DFT results

When a Ni–C defect pair (Ni_i–C_Si) in diamond cubic elemental silicon (space group No. 227) (charge 0, Cs symmetry, local vibrational mode: the highest of 3 found about its light atoms) is calculated with PBEsol at r2SCAN's lattice (remark: further local modes may be missing), the harmonic wavenumber (64-site cell, one k-point) is 622 cm-1.